Simulation summary

Within r2SCAN+rVV10, Nb2AuS6 (space group C2/m) is found to have a distance between the nearest gold and sulfur atoms of 2.39 Å and a distance between the nearest niobium and sulfur atoms of 2.49 Å.
SnCs2Se2S (space group C2/m) was studied in r2SCAN+rVV10, where its distance between the nearest tin and selenium atoms equals 2.47 Å, its distance between the nearest tin and sulfur atoms equals 2.49 Å and its distance between the nearest cesium and selenium atoms equals 3.47 Å.
VMg2Br6 (space group P-31m) was studied in r2SCAN+U+rVV10, where its distance between the nearest vanadium and bromine atoms equals 2.65 Å and its distance between the nearest magnesium and bromine atoms equals 2.67 Å.
BiYO3 (space group Pnma) was studied in r2SCAN, where its distance between the nearest bismuth and oxygen atoms equals 2.16 Å and its distance between the nearest yttrium and oxygen atoms equals 2.28 Å.
Within r2SCAN+U+rVV10, WCsH2Cl8 (space group P-1) is found to have a distance between the nearest hydrogen and chlorine atoms of 1.31 Å, a distance between the nearest tungsten and chlorine atoms of 2.32 Å and a distance between the nearest cesium and chlorine atoms of 3.58 Å.
Within r2SCAN+U, double perovskite FeCa2SbO6 is found to have a distance between the nearest antimony and oxygen atoms of 1.98 Å, a distance between the nearest iron and oxygen atoms of 2.02 Å and a distance between the nearest calcium and oxygen atoms of 2.33 Å.
Within r2SCAN+rVV10, tetradymite-type Sb2Te2Se is found to have a distance between the nearest antimony and tellurium atoms of 2.98 Å and a distance between the nearest antimony and selenium atoms of 3.01 Å.
Within r2SCAN, chromium monophosphide (space group Pnma) is found to have a distance between the nearest chromium and phosphorus atoms of 2.39 Å.